When the reaction (Cp)* → cyclo[CCHCHCHCH]* + H* on Ir(211) precovered with 5.5 O per nm² (simulation cell of 1.09 nm² in the surface plane) is calculated with r2SCAN+rVV10//rev-vdW-DF2 (remark: the same calculation in rev-vdW-DF2 missed its lab check on clean surfaces' barriers), the activation barrier from the adsorbed reactant is 1.15 eV, the reverse activation barrier from the separately adsorbed products is 1.06 eV and the energy of the transition state less that on the clean surface, both relative to the gas is 1.28 eV. We ran RPBE//rev-vdW-DF2 on the reaction Rh(MeCp)(chd)* → Rh(MeCp)* + chd* on Rh(111) precovered with 7.6 CO per nm² (1.57 nm² cell, chd: 1,3-cyclohexadiene) (remark: the barrier may be too high, as the path starts above the reactants' lowest state; the reactant is unbound in this method, so this means little) and found that its activation barrier from the adsorbed reactant is 1.54 eV.